First-principles data

With HSE06, we obtain for CdHgS2 in P-4m2 (pressurized to 4 GPa) a lowest ω_opt(Γ) (< 0 if imaginary) of 21.55 cm^-1. Calculations on CSi7 in I-42m with PBEsol yield a calculated direct band gap of 0.246 eV.